First-principles data

DFT-PBEsol predicts that Na2PtSe2 (space group #36) (+2.4% strain along [010], no Poisson relaxation) has a lowest optical phonon at the zone centre (negative if imaginary) of 19.36 cm⁻¹.
PET-OMat-S (machine-learned potential) predicts that Mo2PtCo (space group Pmm2) has a lowest optical phonon at the zone centre (negative if imaginary) of 107.3 cm⁻¹.
HISS predicts that Sc4Sb3Se (space group Cmmm) has a lowest optical phonon at the zone centre (negative if imaginary) of 73.64 cm⁻¹.
DFT-r2SCAN predicts that AgF2 (space group #14) (ε_biax = -0.5% in the (001) plane) has a lowest optical phonon at the zone centre (negative if imaginary) of 46.11 cm⁻¹.
DFT-r2SCAN gives Rb3ClBr2 (space group #164) (at 0.5 gigapascals) a lowest optical phonon at the zone centre (negative if imaginary) of 52.01 cm⁻¹, a mean electronic relative permittivity of 2.394, a long-wavelength refractive index (mean over directions) of 1.547 and a birefringence (extraordinary less ordinary index) of -0.001.
DFT-PBEsol predicts that Pt3CuAl2 (space group #156) ((0001) biaxial strain, ε∥ = +3.6%, ε⊥ = 0) has a lowest optical phonon at the zone centre (negative if imaginary) of 28.37 cm⁻¹.
DFT-HSE06 predicts that Li3Te2 (space group P4mm) has a lowest optical phonon at the zone centre (negative if imaginary) of 60.45 cm⁻¹.
vdW-DF3-opt2 predicts that PtGaGe (space group F-43m) has a lowest optical phonon at the zone centre (negative if imaginary) of 156.4 cm⁻¹.
SevenNet-l3i5 (machine-learned potential) gives MgBi2O6 (space group C2/m) a lowest optical phonon at the zone centre (negative if imaginary) of -143.4 cm⁻¹.
DFT-r2SCAN predicts that Rb2SrOsO6 (space group #225) (cell parameters taken from K2SrOsO6) has a lowest optical phonon at the zone centre (negative if imaginary) of 81.42 cm⁻¹.
PET-OMat-S (machine-learned potential) predicts that Cu2HgGeS2Te2 (space group #5) (ε_biax = +2% in the (010) plane) has a lowest optical phonon at the zone centre (negative if imaginary) of 37.94 cm⁻¹.
MACE-MPA-0 (machine-learned potential) gives Mo2IrRh (space group #123) a lowest optical phonon at the zone centre (negative if imaginary) of 92.07 cm⁻¹.
DFT-HSE06 predicts that Rb2PdF3Cl (space group #38) has a lowest optical phonon at the zone centre (negative if imaginary) of 57.73 cm⁻¹.
DFT-r2SCAN predicts that SrBi2O6 (space group #162) has a lowest optical phonon at the zone centre (negative if imaginary) of 83.90 cm⁻¹.
PET-MAD-S 1.6 (machine-learned potential) gives BeZn3Hg2S5Se (space group Cm) a lowest optical phonon at the zone centre (negative if imaginary) of 14.95 cm⁻¹.
SevenNet-l3i5 (machine-learned potential) gives RhCu2In (space group #123) (under uniaxial strain of +2.4% in the [001] direction) a lowest optical phonon at the zone centre (negative if imaginary) of 102.0 cm⁻¹.
DFT-PBEsol gives HfSnSi2CGe3 (space group Cm) a lowest optical phonon at the zone centre (negative if imaginary) of 56.59 cm⁻¹.
PET-OMat-S (machine-learned potential) predicts that In2GaP2Sb (space group #8) has a lowest optical phonon at the zone centre (negative if imaginary) of 50.14 cm⁻¹, a mean lattice thermal conductivity at 300 K of 11.89 W/(m K) and a mean lattice thermal conductivity at 300 K with a single isotope of each element of 12.01 W/(m K).
SevenNet-0 (machine-learned potential) predicts that RbCrSe2 (space group I-4m2) (remark: doubtful: it relaxed to a cell whose proportions differ from the given one's by over 8%) has a lowest optical phonon at the zone centre (negative if imaginary) of 52.58 cm⁻¹.
PET-MAD-S 1.6+D3(BJ) (machine-learned potential) predicts that Na4RaP2 (space group #166) has a lowest optical phonon at the zone centre (negative if imaginary) of 42.55 cm⁻¹.
DFT-r2SCAN gives In5P3AsSb (space group #160) a lowest optical phonon at the zone centre (negative if imaginary) of 30.16 cm⁻¹ and a lattice thermal conductivity across the c axis at 300 K of 14.56 W/(m K).
rVV10 gives VSeBr (space group #11) (at 6 gigapascals) (remark: doubtful: it relaxed to a cell whose proportions differ from the given one's by over 8%) a lowest optical phonon at the zone centre (negative if imaginary) of 112.5 cm⁻¹.
rev-vdW-DF2 predicts that AlPSiS (space group #156) has a lowest optical phonon at the zone centre (negative if imaginary) of 92.38 cm⁻¹, a mean lattice thermal conductivity at 300 K of 37.37 W/(m K), a lattice thermal conductivity across the c axis at 300 K of 54.24 W/(m K), a lattice thermal conductivity along the c axis at 300 K of 3.630 W/(m K) and a mean lattice thermal conductivity at 300 K with a single isotope of each element of 38.04 W/(m K).
PET-MAD-S 1.6 (machine-learned potential) predicts that BaMgOPo (space group #186) (ε_biax = +1% in the (0001) plane) has a lowest optical phonon at the zone centre (negative if imaginary) of 40.80 cm⁻¹.
PET-OMAD-S (machine-learned potential) predicts that Cs2LiInF6 (space group #164) ([11-20]–[0001] shear strain: +2.25%) has a lowest optical phonon at the zone centre (negative if imaginary) of 37.99 cm⁻¹.
DFT-r2SCAN predicts that TiMoPd (space group #129) (cell parameters taken from VMoPd) has a lowest optical phonon at the zone centre (negative if imaginary) of 105.4 cm⁻¹.
rVV10 gives H4SnN2F2 (space group #12) a lowest optical phonon at the zone centre (negative if imaginary) of 114.5 cm⁻¹.
DFT-PBEsol gives Ga2Al5Sb7 (space group #160) a lowest optical phonon at the zone centre (negative if imaginary) of 27.04 cm⁻¹.
PET-OMat-S (machine-learned potential) gives LaCu4In (space group #216) (ε_biax = +1% in the (001) plane) a lowest optical phonon at the zone centre (negative if imaginary) of 96.92 cm⁻¹.
DFT-PBEsol gives HgInPTe (space group #160) (ε_biax = -1.5% in the (10-10) plane) a lowest optical phonon at the zone centre (negative if imaginary) of 23.75 cm⁻¹.
DFT-r2SCAN gives CdHg2ZnTe4 (space group #156) a lowest optical phonon at the zone centre (negative if imaginary) of 17.27 cm⁻¹.
SevenNet-0 (machine-learned potential) predicts that Sr6Ag3AlSn2 (space group #5) (under uniaxial strain of +2% in the [001] direction) has a lowest optical phonon at the zone centre (negative if imaginary) of 45.75 cm⁻¹.